clean Ru(0001), O atom (in CO; bonded to C) of the adsorbed product of the step Ru(dmbd)(CO)3 → Ru(dmbd)(CO)2* + CO* (dmbd = 2,3-dimethylbutadiene), surface coverage 0.99 nm⁻² by r2SCAN ΔSCF on r2SCAN+rVV10 geometries (remark: its lab check passed, but had no case like this; the product may have lower forms) -> oxygen 1s electron binding energy below the Fermi level after calibration against a single experimental peak 530.29 eV
clean Mo(110), O atom (in CH3OS; bonded to S, and to Mo of the surface) of reacted MeSO3H (split into CH3OS (on Mo), O (on Mo) and OH (on Mo)), surface coverage 0.89 nm⁻² by RPBE ΔSCF on r2SCAN+rVV10 geometries (remark: its lab check passed, but had no case like this; other products may be lower) -> oxygen 1s electron binding energy below the Fermi level after calibration against a single experimental peak 530.60 eV
bare amorphous InGaZnO4, O atom (bonded to C; one of 5 alike) of intact adsorbed W(CO)6, coverage 0.86 per nm² by HSE06 ΔSCF on r2SCAN+rVV10 geometries (remark: its lab check passed, but had no case like this; one small patch, and a learned potential made the glass; a bond of the surface opens) -> oxygen 1s ionisation energy referred to the adsorbate-free surface's vacuum level after calibration against a single measured line 539.23 eV, E_B(O 1s) − E_B(substrate O 1s) 3.18 eV
α-cristobalite SiO2(101) with 4.9 single silanols per nm², surface O atom (bonded to Si, and to Hf of the adsorbate; 0.3 Å below the adsorbate-free surface's top heavy atom) beside the adsorbed product of the step O-H* + HfCl4 → O-HfCl3* + HCl, coverage 0.61 per nm² by PBEsol ΔSCF on r2SCAN+rVV10 geometries (remark: its lab check passed, but had no case like this; the product may have lower forms) -> oxygen 1s ionisation energy referred to the adsorbate-free surface's vacuum level after calibration against a single measured line 537.32 eV, E_B(O 1s) − E_B(substrate O 1s) -0.63 eV
hydroxylated MgO(111), with 13.1 bridging OH per nm², surface O atom (bonded to 3 Mg, and to Si of the adsorbate; 0.2 Å above the adsorbate-free surface's top heavy atom) beside the adsorbed product of the step O-H* + SiMe3(NMe2) → O-SiMe3* + HNMe2, coverage 1.09 per nm² by PBEsol ΔSCF on r2SCAN+rVV10 geometries (remark: its lab check passed, but had no case like this; the product may have lower forms) -> oxygen 1s ionisation energy referred to the adsorbate-free surface's vacuum level after calibration against a single measured line 533.75 eV, E_B(O 1s) − E_B(substrate O 1s) 1.39 eV
hydroxylated m-HfO₂(1̄11) slab with 2.3 singly coordinated and 2.3 bridge-bonded OH groups per nm² of surface, surface O atom (bonded to 2 H and Hf; donating an H bond to O; 0.2 Å above the adsorbate-free surface's top heavy atom) beside intact adsorbed W(CO)6, surface coverage 0.76 nm⁻² by HSE06 ΔSCF on r2SCAN+rVV10 geometries (remark: its lab check passed, but had no case like this; a bond of the surface opens) -> oxygen 1s ionisation energy referred to the adsorbate-free surface's vacuum level after calibration against a single measured line 539.56 eV, E_B(O 1s) − E_B(substrate O 1s) 4.36 eV
NH₂- and H-passivated Si(100)-2×1 (one of each per dimer, NH₂ lining one side of the row and H the other), O atom (in H2O, which has no bond to the surface; bonded to 2 H; accepting an H bond from N, donating an H bond to N) of reacted H2O2 (split into H2O (with no bond to the surface) and O (on Si)), surface coverage 0.85 nm⁻² by r2SCAN ΔSCF on r2SCAN+rVV10 geometries (remark: other products may be lower) -> oxygen 1s ionisation energy referred to the adsorbate-free surface's vacuum level after calibration against a single measured line 536.52 eV
hydroxylated α-Al2O3(0001), with 15.3 bridging OH per nm², surface O atom (bonded to 2 Al, and to Al of the adsorbate; accepting an H bond from O; 0.1 Å above the adsorbate-free surface's top heavy atom) beside the adsorbed product of the step O-SiMe3* + Al2Me6 → O-Al2Me5* + SiMe4 (earlier: SiMe3(NMe2) binds at O-H and loses NMe2 as HNMe2), coverage 0.73 per nm² by PBEsol ΔSCF on r2SCAN+rVV10 geometries (remark: its lab check passed, but had no case like this; the product may have lower forms) -> oxygen 1s ionisation energy referred to the adsorbate-free surface's vacuum level after calibration against a single measured line 534.20 eV, E_B(O 1s) − E_B(substrate O 1s) -0.14 eV
Ir(111), with a quarter layer of O in fcc hollows (2×2), surface O atom (bonded to 3 Ir, and to W of the adsorbate; 0.1 Å above the adsorbate-free surface's top heavy atom) beside reacted W(CO)6 (split into C4O4W (on Ir and O) and 2 × CO (on Ir)), coverage 0.98 per nm² by r2SCAN ΔSCF on r2SCAN+rVV10 geometries (remark: its lab check passed, but had no case like this; other products may be lower) -> oxygen 1s electron binding energy below the Fermi level after calibration against a single experimental peak 530.19 eV
bare Pnma-NiSi(010) (shortest cell edge along b), O atom (bonded to 2 Si of the surface) of reacted O3 (split into O (on Si) and 2 × O (on Ni and Si)), surface coverage 0.89 nm⁻² by PBEsol ΔSCF on r2SCAN+rVV10 geometries (remark: its lab check passed, but had no case like this; the thin slab distorts; the surface is metastable, as it has a lower form; other products may be lower) -> oxygen 1s electron binding energy below the Fermi level after calibration against a single experimental peak 530.58 eV
monoclinic ZrO₂(1̄11) hydroxylated to 4.5 bridged OH groups/nm², O atom (in C7H12HfNO; bonded to H and Hf, and to Zr of the surface; accepting an H bond from O) of the adsorbed product of the step O-Hf(C5H5)(NMe2)2* + H2O → O-Hf(C5H5)(NMe2)(OH)* + HNMe2 (earlier: HfCp(NMe2)3 binds at O-H and loses NMe2 as HNMe2), surface coverage 0.75 nm⁻² by PBEsol ΔSCF on r2SCAN+rVV10 geometries (remark: its lab check passed, but had no case like this; the product may have lower forms) -> oxygen 1s ionisation energy referred to the adsorbate-free surface's vacuum level after calibration against a single measured line 536.76 eV, E_B(O 1s) − E_B(substrate O 1s) 1.93 eV
bare Co(0001), O atom (in CO; bonded to C) of reacted Mo(CO)6 (split into C5MoO5 (on Co) and CO (on Co)), coverage 1.19 per nm² by PBEsol ΔSCF on r2SCAN+rVV10 geometries (remark: its lab check passed, but had no case like this; other products may be lower) -> oxygen 1s electron binding energy below the Fermi level after calibration against a single experimental peak 530.78 eV
OH/H₂O-terminated GaN(0001) (3:1, one adsorbate on each top Ga atom), surface O atom (bonded to H and Ga, and to Hf of the adsorbate; donating an H bond to O; level with the adsorbate-free surface's top heavy atom; one of 3 alike) beside the adsorbed product of the step O-H* + HfCl4 → O-HfCl3* + HCl, surface coverage 0.95 nm⁻² by HSE06 ΔSCF on r2SCAN+rVV10 geometries (remark: its lab check passed, but had no case like this; the slab has an unscreened polarization field; the surface is metastable, as it has a lower form; the slab's own field lowers the top's lines by roughly 0.2 eV against the substrate's; the product may have lower forms) -> oxygen 1s ionisation energy referred to the adsorbate-free surface's vacuum level after calibration against a single measured line 536.82 eV
monoclinic HfO₂(001) slab confined between the (001) faces of two Ti₃AlC electrodes, O atom (bonded to 4 Hf at 2.06 to 2.33 Å; 3.9 Å into the monoclinic HfO2(001) from the electrode's outer plane) in a stack by LAK ΔSCF on r2SCAN geometries (remark: atoms' shifts narrowly missed their lab check; one small model of the interface; the stack's own moments are left out; the oxide's binding energies are probably too high) -> O 1s CEBE (zero at E_F, scale calibrated to one measured line) 531.84 eV
clean Rh(111), O atom (in C4H10AlO; bonded to C and Al, and to Rh of the surface) of reacted AlMe2(OiPr) (split into C4H10AlO (on Rh) and CH3 (on Rh)), surface coverage 1.01 nm⁻² by PBEsol ΔSCF on r2SCAN+rVV10 geometries (remark: its lab check passed, but had no case like this; other products may be lower) -> oxygen 1s electron binding energy below the Fermi level after calibration against a single experimental peak 531.06 eV
amorphous HfO2 on amorphous In3GaZn2O8, mean line of the regular O atoms inside the amorphous In3GaZn2O8 in a stack by HSE06 ΔSCF (remark: one small model of the interface) -> O 1s photoelectron binding energy E_b (from the a-In₃GaZn₂O₈ valence-band top, scale anchored to one experimental line) 527.84 eV